Computed values

At the r2SCAN meta-GGA level, an In atom (bonded to 4 O; to 5 O without the defect; 2.57 Å from the defect) at an O vacancy (charge +2; the missing O was bonded to 3 In and 1 Ga; nearest metals In at 1.7 Å, Ga at 2.5 Å, In at 2.5 Å, In at 2.6 Å and Zn at 3.0 Å) in low-density non-crystalline InGaZnO4 (mass density 5.53 g/cm³) (remark: such values missed their lab check, which had only other elements; a learned potential made the glass; includes a lasting rearrangement of the glass) shows a ¹¹⁵In nuclear quadrupole coupling constant (C_Q) of 228 MHz and an asymmetry parameter η of the electric field gradient tensor of 0.23.